First-principles data

formula, theory, remark, reaction energy for separately adsorbed reactants and products [eV]
SiCl2(CH3)2* dissociation into SiCl2CH3* and CH3* on Ru(0001), optB88-vdW//rev-vdW-DF2, not checked against measurements, -1.17